Simulation summary

formula & symmetry & functional & remark & energy relative to the composition-weighted average of ScNbBi and ScNbAs in their I4/mmm forms [meV atom⁻¹] \\
\hline
Sc$_2$Nb$_2$BiAs & Cmcm, #63 & r²SCAN-L & doubtful: it includes the strain energy of another functional's geometry & 58.56 \\